DFT results

SevenNet-0 (machine-learned potential) predicts that Ir2NiAgAl4 [Cmmm] has a polycrystalline shear modulus in the Voigt-Reuss-Hill approximation of 31.32 GPa and a Hill Young's modulus EH of 88.08 GPa.